{"formula": "Zr₉N₁₀", "sg": "C2/m", "case": "spin-paired calculation", "xc": "DFT-r2SCAN", "density [g/cm³]": 6.15, "cohesive energy [eV/atom]": 7.00, "states at Fermi level [per eV per atom]": 0.344}